Simulation summary

crystal & symmetry & system & functional & remark & result \\
\hline
Mg3 cluster on Ru(0001) & - & most stable horizontal arrangement & r2SCAN+rVV10 & the program warned about an electronic state & shortest Mg-Mg internuclear distance in the cluster 3.14 Å; nearest-neighbor distance to a surface Ru atom 2.60 Å; Q$_{Bader}$ of the cluster 3.41 e; Hirshfeld-partitioned net spin moment on the supported cluster 0.0 Bohr magnetons; adhesion energy relative to the free cluster frozen in its supported geometry (positive = bound) 7.22 eV \\
HF/SnO$_2$(110) (rutile, 7.0 molecules nm⁻² adsorbed on the clean surface) & - & lateral cell area of 1.29 nm² & r2SCAN+rVV10 & sensitive to the slab's thickness & E$_v$ of the slab's upper half relative to E$_{vac}$ -8.82 eV; lowest unoccupied eigenvalue of the upper half of the slab, aligned to the vacuum level -6.05 eV \\
β-Si$_3$N$_4$(0001) passivated by 6.0 NH$_2$ and 6.0 NH per nm² & - & etch step (*N)2(*NH)SiF + HF(g) + iPrOH(g) → (*N)2SiF2···*NH2 + CH3(CH(CH3)(OH))(g) (HF adding across the Si-N back bond (to *NH), with iPrOH as the proton's relay), lateral cell area of 1.50 nm² & rev-vdW-DF2//r2SCAN+rVV10 & not checked against measurements & co-adsorption energy of both molecules before reaction (negative if bound) -1.29 eV; ΔE$_r$ from isolated reactants to desorbed products 0.18 eV; reaction energy before product desorption, relative to the separated reactants -0.47 eV; desorption energy of the product molecule 0.66 eV \\
β-Ga2O3 & C2/m & Ca on Ga's site next to a vacancy of O, charge -1, on the O site with 3 Ga at 1.84 to 1.94 Å and the Ga site with 6 O at 1.94 to 2.07 Å, atom: Ca with 5 O at 2.20 to 2.29 Å, part of the defect & r2SCAN ΔSCF & such values missed their lab check, which had only other elements & Ca 2p binding energy minus that of calcium substituting for gallium in charge state -1 0.59 eV; initial-state term of ΔE$_B$(Ca 2p) (reference: Ca on the Ga site, defect charge -1) 0.83 eV; Ca 2p XPS shift due to final-state effects (referenced to calcium substituting for gallium in the -1 charge state) -0.24 eV \\
freestanding HfO$_2$ membrane with (100) faces and 6 cation layers, derived from the polar oIII polymorph (Pca2_1) & - & bulk polarization along c, pristine surfaces & r2SCAN+rVV10 & not checked against measurements; it may have no barrier to the lower form; only metastable & E$_{surf}$ (mean of both faces) 1.99 J/m2; relative energy with the bulk monoclinic (P21/c) phase set to zero 566.9 meV per cation; E$_{rel}$ with respect to the lowest minimum located for this film 16 meV per cation; magnitude of the vacuum potential step across the slab 0.00 eV \\
amorphous In-Ga-Zn-O (In:Ga:Zn = 2:1:2) & - & In atom (with a share of the trapped electrons; neighbours O at 2.05, 2.21 and 2.22 Å; nearest metal Zn at 2.71 Å; 3.73 Å from the defect) at interstitial H (charge -1; as a hydroxyl; nearest metals In at 2.7 Å, Zn at 2.7 Å, Zn at 2.7 Å, Ga at 2.9 Å and Zn at 3.0 Å) & HSE06 on r2SCAN geometries & such values missed their lab check, which had only other elements; a learned potential made the glass; metals trap two of the electrons, and in HSE06 such forms are almost never as stable as charge +1; includes a lasting rearrangement of the glass & ¹¹⁵In nuclear quadrupole coupling constant (C_Q) -449 MHz; electric-field-gradient (EFG) asymmetry η 0.39 \\
TaC & Fm$\bar{3}$m, cubic & free-standing (110) nanofilm (thickness 1.74 nm), conduction along [001] at 300 K, 11 atomic planes thick & PBEsol on rescaled r2SCAN geometries & not checked against measurements & ballistic conductance divided by width (G$_b$/W) 17.6 G₀/nm; Sharvin conductance per unit cross section G$_{Sh}$/A 0.789 ×10¹⁵ S/m²; ballistic G/A as a fraction of the bulk value 0.830; conductivity ratio σ/σ$_{bulk}$ assuming equal, constant relaxation times 0.637 \\
SiH$_3$N(CH$_3$)$_2$/Si-terminated Mo$_3$Si(110) with an O precoverage of 16.3 nm⁻² & - & simulation cell of 1.35 nm² in the surface plane & r2SCAN+rVV10//rev-vdW-DF2 & the same calculation in rev-vdW-DF2 missed its lab check on clean surfaces; the surface itself rearranges; the layer rearranges into a lower form than its reference; it may split as it lands; the search may have missed a lower arrangement of the layer; may include a further rebuilding of the surface & binding energy to the surface (negative if bound) -2.41 eV \\
GaN & - & Li$_{Ga}$–Fe$_{Ga}$ pair, charge 0, spin 5/2, about C1 symmetry, nucleus: Ga with 4 N at 1.94 to 1.95 Å, 3.21 Å from the atom with the most spin & HSE06 hybrid DFT & the ground state is unsure; may be spin-contaminated; the isotropic part lacks core polarization & ⁶⁹Ga isotropic hyperfine coupling 19.9 MHz; Ga-69 dipolar hyperfine constant A$_{dip}$ (A∥ = A$_{iso}$ + 2A_dip) 1.70 MHz \\
the gas-phase insertion SiHCl3 + SiHCl → SiHCl2SiHCl2 & - & - & PW6B95-D3(BJ)//ωB97X-D3(BJ) & the same calculation in ωB97M-V missed its lab check on activation energies & enthalpy of the singlet transition state relative to the separated reactants at 298 K -4.9 kJ/mol \\
reaction Mo((CH3)3CN)2Cl2* → Mo(CH3C(CH2)(CH3)N)((CH3)3CN)Cl2* + H* on Mo(110) precovered with 2.3 (CH3)3CN per nm² & - & simulation cell of 1.75 nm² in the surface plane & harmonic transition-state theory on r2SCAN+rVV10//rev-vdW-DF2 & the same calculation in rev-vdW-DF2 missed its lab check on clean surfaces' barriers; it may split as it lands; may be too fast, as any rise to the separated fragments isn't counted & log10 k$_f$(200 °C) in s⁻¹ 6.4; log10 k$_f$(300 °C) in s⁻¹ 7.6; log10 k$_f$(400 °C) in s⁻¹ 8.5 \\
a free-standing (010) film of 7 cation layers cut from polar orthorhombic (Pca21) Hf0.5Zr0.5O2 & - & polar axis c, Hf and Zr in alternate planes, bare & HSE06 on r2SCAN+rVV10 geometries & not checked against measurements & E$_{surf}$ (mean of both faces) 1.84 J/m2; relative energy with the bulk monoclinic (P21/c) phase set to zero 501.8 meV per cation; magnitude of the vacuum potential step across the slab 0.15 eV \\